According to HSE06 on r2SCAN geometries, an O atom (bonded to 1 In, 1 Ga and 2 Zn; 3.77 Å from the defect) at interstitial H (charge -1; as a hydroxyl; nearest metals In at 2.6 Å, In at 2.6 Å, Zn at 2.8 Å, In at 2.9 Å and Zn at 3.1 Å) in amorphous In-Ga-Zn oxide (In:Ga:Zn = 2:1:2) (remark: such values missed their lab check; a learned potential made the glass; it may ionize in a larger cell; metals trap two of the electrons, and in HSE06 such forms are almost never as stable as charge +1) has a ¹⁷O NMR quadrupolar coupling parameter C_Q of 2.64 MHz. At the G0W0@ωB97X-D3(BJ)//ωB97X-D3(BJ) level, gaseous VBr4 (name: vanadium tetrabromide) (remark: not checked against measurements) shows an EB of occupied level 13 (numbered from the HOMO, degenerate levels grouped) of 24.6 eV. At the HSE06 level, a pair made of a N substitutional on O and an Y substitutional on Zr (N_O–Y_Zr) in baddeleyite (ZrO2) (charge +1, spin 1/2, on the O site with 3 Zr at a mean 2.09 Å, about C1 symmetry, nucleus: Zr with 7 O at 2.04 to 2.30 Å, 3.14 Å from the atom with the most spin) (remark: the isotropic part is numerically unsure by about 3 MHz; the isotropic part lacks core polarization) shows a zirconium-91 principal hyperfine coupling (smallest in magnitude) of -13.2 MHz, a zirconium-91 principal hyperfine coupling (intermediate in magnitude) of -13.6 MHz and a largest-magnitude principal value of the ⁹¹Zr hyperfine tensor of -22.0 MHz. At the HSE06-D3(BJ)//r2SCAN+rVV10 level, the reaction O-Co(acac)2* + H2O → O-Co(OH)(acac)* + Hacac (co-reactant's ligand exchange; following O-H* + Co(acac)3 → O-Co(acac)2* + Hacac; the grafted Co is bonded to one O and one OH of the surface) on α-cristobalite SiO2(101) with 4.9 single silanols per nm² (1.63 nm² cell) (remark: r2SCAN+rVV10 missed its lab check on barriers; a lower path may exist; a spin crossing wasn't calculated) shows a forward reaction barrier from the adsorbed state of 1.04 eV and a reverse barrier from the adsorbed products of 0.04 eV. According to DD-r2SCAN, a pair made of a S substitutional on O and a S substitutional on O (S_O–S_O) in zincite (ZnO) (in its lowest form at each charge) (remark: not checked against measurements) has a P_min (q = +2, EF at VBM), lowest principal value of the elastic dipole tensor Pij (P > 0 for expansion) of 20.8 eV, an intermediate principal value of the elastic dipole tensor (positive = expansive) for charge state +2, Fermi level at the VBM of 30.4 eV and a largest principal value of the elastic dipole tensor in charge state +2 with the Fermi level at the VBM (positive for lattice expansion) of 32.8 eV. According to rev-vdW-DF2, the band of the Hf-O stretch of O bonded to two Al and Hf (mixed with the Al-O stretch of O bonded to two Al and Hf; one mode per cell) at the reacting site before the step O-HfCl3* + H2O → O-HfCl2(OH)* + HCl (earlier: HfCl4 binds at O-H and loses Cl as HCl) on α-Al2O3(0001) (hydroxylated, bridging OH: 15.3 nm⁻²) (1.4 nm² cell) has an average length of the bonds undergoing the stretching vibration of 1.990 Å. According to r2SCAN on PBEsol geometries, F atoms dispersed at random in the lattice interstices of Al3Zr in I4/mmm (D023 structure, 5.8 per 100 lattice sites) has a density of states at the Fermi level of 0.27 states/(eV atom). According to r2SCAN+rVV10, initially clean rutile GeO2(110) with 3.7 O atoms per nm² each replaced by 2 Br atoms (1.07 nm² cell) (remark: a rebuilt layer, which a real surface needn't reach; from a provisional projection; sensitive to the slab's thickness; this coverage is unstable against its neighbours, or a lower structure was missed) has an average Ge-O back-bond ICOHP before surface modification (bonds that stay intact, surface Ge that receives 1 added Br) of -5.35 eV and a mean ICOHP of the intact Ge–O back bonds after modification, for surface Ge bonded to 1 added Br of -5.64 eV. According to r2SCAN, a Ga atom (bonded to 4 O; 3.45 Å from the defect) at interstitial H (charge -1; as a hydroxyl; nearest metals Zn at 2.2 Å, Zn at 2.3 Å, Zn at 2.3 Å, Zn at 2.4 Å and Zn at 2.5 Å) in amorphous gallium-zinc oxide (1:5 Ga:Zn) (remark: such values missed their lab check; a learned potential made the glass; it may ionize in a larger cell; metals trap two of the electrons, and in HSE06 such forms are almost never as stable as charge +1) has a C_Q (e²qQ/h) of ⁷¹Ga of -18.0 MHz and a quadrupole asymmetry parameter η of 0.86. At the r2SCAN+rVV10 level, a free-standing (100) film of 6 cation layers cut from non-polar orthorhombic (Pbcn) HfO2 (indexed on a 4.9 × 5.7 × 5.2 Å cell, at -3% biaxial strain, bare) (remark: not checked against measurements; it may have no barrier to the lower form; only metastable) shows a layer-resolved ECoN, cation layer 1 from the higher-E_vac surface of 4.9, a layer-resolved ECoN, cation layer 2 from the higher-E_vac surface of 6.2, a layer-resolved ECoN, cation layer 3 from the higher-E_vac surface of 5.6, a layer-resolved ECoN, cation layer 4 from the higher-E_vac surface of 5.9, a layer-resolved ECoN, cation layer 5 from the higher-E_vac surface of 6.6 and a layer-resolved ECoN, cation layer 6 from the higher-E_vac surface of 5.0. According to r2SCAN, nickel segregated at the Rh(111)∥Ti(0001) coincidence interface (one solute atom per 1.00 nm², matched at 16:13 surface cells, rotated by 13.9°, Ti strained by 1.6% and 1.6%) (remark: not checked against measurements; an idealized interface, with no sites tried inside the Ti; a lower structure may exist; the conductor would break within itself first) has a solute segregation energy from a bulk Rh substitutional site to the Ti fracture surface (negative = favourable) of 0.03 eV. At the HSE06 on r2SCAN+rVV10 geometries level, wurtzite CaO with 4 Be for Ca in 16 formula units (one quasi-random cell, stress-free, space group P1) (remark: not checked against measurements; the wurtzite cell is probably only metastable; the wurtzite cell's phonons weren't tested) shows a theoretical bandgap energy of 5.04 eV. According to PBEsol, a single Cr adatom on Re(0001) (remark: the same calculation in r2SCAN+rVV10 missed its lab check on barriers; functionals disagree on its spin) has a ΔE_hop, easy direction of 0.159 eV. At the HSE06 level, a pair made of a Si substitutional on Ga and a vacancy on the Ga sublattice (Si_Ga–V_Ga) in InGaZnO4 in P2/m (with its cations ordered, net spin 1 μB at charge -1 and 0 μB at charge -2, in a metastable form at charge -1) (remark: one charge is never the lowest (negative U); such values missed their lab check) shows an emission FWHM at 0 K for hole capture in charge state -2 of 0.36 eV. At the LAK on r2SCAN geometries level, an O atom (neighbours Ga at 1.84 Å (which has 4 O), Zn at 1.96 Å (4 O), Zn at 2.02 Å (4 O), Ga at 2.12 Å (4 O); 2.95 Å from the defect) at an O vacancy holding one H (charge +1; as H on metal; the missing O was bonded to 2 Ga and 1 Zn; nearest metals Zn at 1.9 Å, Ga at 2.0 Å, Ga at 2.4 Å, Zn at 3.2 Å and Ga at 3.3 Å) in amorphous gallium-zinc oxide (1:2 Ga:Zn) (remark: such values missed their lab check; a learned potential made the glass) shows a ¹⁷O NMR quadrupolar coupling parameter C_Q of -1.66 MHz and a quadrupole asymmetry parameter η of 0.65. At the PBEsol ΔSCF on r2SCAN+rVV10 geometries level, a surface Si atom (bonded to 3 N, and to O of the adsorbate; 0.2 Å below the adsorbate-free surface's top heavy atom) beside reacted AlMe2(OiPr) (split into Al (on N), 2 × CH3 (on Si) and C3H7O (on Si)) on adsorbate-free β-Si3N4(0001) (coverage 0.67 per nm²) (remark: its lab check passed, but had no case like this; the surface is metastable, as it has a lower form; other products may be lower) shows a binding energy Eb of the silicon 2p3/2 level with respect to the vacuum level of the surface without adsorbates (calibrated to one measured line) of 107.43 eV and a Si 2p3/2 CLS relative to the substrate component of 0.71 eV. At the r2SCAN level, C at an interstitial site (C_i) in V2N in P-31m (most stable site, C next to 6 V and 1 N, host N displaced off the lattice sites, C taken from CH4 with release of H2) (remark: not checked against measurements; the lowest interstitial has a host atom off its site, which may take a high barrier to reach; in the undisturbed crystal it would dissolve less, bind to vacancies more strongly and perhaps move faster) shows a dissolution energy neglecting zero-point vibrations of 1.24 eV and a zero-point-corrected energy of solution ΔE_sol of 0.70 eV. According to optB88-vdW//rev-vdW-DF2, the reaction CHCHCCCHCHCCH* → CHCCHCHCC* + C2H2* on Rh(100) (remark: the same calculation in rev-vdW-DF2 missed its lab check) has an activation energy (Ea) relative to the adsorbed reactant state of 1.11 eV. According to r2SCAN, an O atom (bonded to 3 In; 2.14 Å from the defect) at interstitial H (charge -1; as a hydroxyl; nearest metals Ga at 2.5 Å, In at 2.6 Å, In at 2.6 Å, Ga at 2.6 Å and In at 3.1 Å) in non-crystalline In–Ga–Zn oxide with [In]:[Ga]:[Zn] = 3:1:1 (remark: such values missed their lab check; a learned potential made the glass; metals trap two of the electrons, and in HSE06 such forms are almost never as stable as charge +1) has a ¹⁷O NMR quadrupolar coupling parameter C_Q of 4.15 MHz and a quadrupole asymmetry parameter η of 0.88. At the rev-vdW-DF2 level, the reaction Ta(NH3)(Cp)* → Ta(NH2)(Cp)* + H* on N-terminated ε-TaN(10-11) (remark: this method missed its lab check; the barrier may be far too high, as the path may not begin at the reactant's lowest pose) shows an activation energy (Ea) relative to the adsorbed reactant state of 0.88 eV. At the r2SCAN+rVV10 with HSE06 band edges level, Cd on Sb's site in rhombohedral Sb2Te3 in R-3m (remark: this method missed its lab check) shows a highest stable charge state of 0.00 e and a lowest stable defect charge state of -1 e. According to HSE06 + transition-state theory with a kT/h prefactor, V_O near the nitrided SiO2/polar-face 4H-SiC interface (2.3 Å into the amorphous SiO2 from interface 1, the Si face, (0001), of 4H-SiC against nitrided SiO2, total charge +1, reaction: Si-H-Si → Si-Si + H on a nearby anion) (remark: one path at one site in one model; a higher saddle may be missing; not checked against measurements) has a log10 of the forward rate constant (s⁻¹) from the ZPE-corrected barrier at 125 °C of -21.8 and a log10 of the forward rate constant (s⁻¹) from the ZPE-corrected barrier at 400 °C of -7.4. At the HISS level, a regular Sn-Al bond with added 2 F near the interface of amorphous Al2O3 on SnO(001) (0.7 Å into the SnO from interface 1) (remark: one site in one model; shallow levels aren't counted) shows a thermodynamically stable charge state for all Fermi levels in the SnO gap of 0.00 e. According to RPBE//rev-vdW-DF2, adsorbed SiH2CH3 on Si–Ti-terminated C54-TiSi2(131) (lattice constants ordered a < b < c) (remark: the same calculation in rev-vdW-DF2 missed its lab check) has a formation energy (gas-phase references: CH4, SiH4, H2) of -0.54 eV. At the PBEsol level, Re diffusion along the (10-11)[1-210] symmetric tilt grain boundary in hcp Ru (remark: the same calculation in r2SCAN missed its lab check) shows a segregation energy, E_seg, with respect to the most stable bulk site in Ru (negative for attraction) of -0.09 eV. At the PBEsol on HSE06 geometries level, a pair made of a F substitutional on O and a Ti substitutional on Hf (F_O–Ti_Hf) in HfSiO4 in I4_1/amd (charge 0, spin 1/2, about Cs symmetry, nucleus: O with 1 Si at 1.63 Å, 1 Ti at 2.11 Å and 1 Hf at 2.25 Å, 2.11 Å from the atom with the most spin, mean of 2 alike) shows an isotropic part of the ¹⁷O hyperfine tensor of 4.97 MHz, an anisotropic ¹⁷O hyperfine coupling constant b (A∥ = a + 2b) of -0.53 MHz and a net spin within the atom's Voronoi cell of 0.001 electrons. According to HISS, a pair made of an In substitutional on Ga and a vacancy on the Ga sublattice (In_Ga–V_Ga) in hexagonal GaN (net spin 1 μB at charge -2 and 0 μB at charge -3) (remark: such values missed their lab check) has a Franck–Condon shift dFC in charge state -2, from the geometry of charge state -3 of 0.66 eV, a SHR in charge state -2, from the geometry of charge state -3 of 15, a ħω_eff, charge state q = -2, along the -2/-3 configuration coordinate of 38 meV, a Franck–Condon shift dFC in charge state -3, from the geometry of charge state -2 of 0.70 eV, a SHR in charge state -3, from the geometry of charge state -2 of 15 and a ħω_eff, charge state q = -3, along the -2/-3 configuration coordinate of 41 meV. At the r2SCAN+rVV10 level, 6.25 cat% Al-doped polar orthorhombic ZrO2 (Pca21) with charge-compensating vacancies on 1.56% of the oxygen sites and dopants sequentially filling neighboring cation layers perpendicular to the c axis (stress-free, Zr30Al2O63 cell, uniform polarization reversal with the polar and spacer layers swapping roles) shows a mean anion displacement relative to the cations of 0.471 Å and a mean effective charge of an anion over its switching displacement of -1.95 e. At the r2SCAN level, Nb dopant on the Si lattice site at the positive (interstitial) Frank partial in Si in Fd-3m (Burgers vector 1/3⟨111⟩, line along ⟨110⟩, fault plane (111), core structure: 5/7 ring, with every atom fourfold, one defect per 15.4 Å of line) (remark: not checked against measurements) shows a bulk defect level (+1/0) above Ev of 0.21 eV and a bulk defect level (0/-1) above Ev of 0.39 eV. According to r2SCAN+rVV10, tetragonal P42/nmc ZrO2 with Ba and W substituting 3.12% and 3.12% of the cations, respectively (stress-free, one quasi-random Zr30BaWO64 cell) has a Ba effective coordination number of 7.9, an average bond distance of Ba to its bonded neighbors of 2.529 Å, a Zr effective coordination number of 6.4, an average bond distance of Zr to its bonded neighbors of 2.146 Å, a W effective coordination number of 4.4 and an average bond distance of W to its bonded neighbors of 1.842 Å. At the r2SCAN level, InAs in F-43m (in tension along [211], other stresses relaxed) shows an ε_trans (⊥ load, ⊥ [01-1]) at ε_axial = +1% of -0.2 %, an ε_trans (⊥ load, ⊥ [01-1]) at ε_axial = +2.5% of -0.5 %, an ε_trans (⊥ load, ⊥ [01-1]) at ε_axial = +5% of -1.0 %, an ε_trans (⊥ load, ⊥ [01-1]) at ε_axial = +7.5% of -1.5 %, an ε_trans (⊥ load, ⊥ [01-1]) at ε_axial = +10% of -2.2 % and an ε_trans (⊥ load, ⊥ [01-1]) at ε_axial = +12.5% of -2.7 %. According to RPBE on r2SCAN geometries, Pt diffusion via vacancies in W2C in P-31m (on W's site, paired with a vacancy of W) (remark: not checked against measurements; activation energies built on it missed their lab check) has an activation energy for migration in three dimensions of 2.89 eV.